First-principles data

| Formula | Space group | System | Theory | Electron affinity [eV] |
|---|---|---|---|---|
| (010) AlIn2Sb3 surface | Imm2, orthorhombic | film 6.8 angstroms in thickness | HSE06@PBE | 4.23 |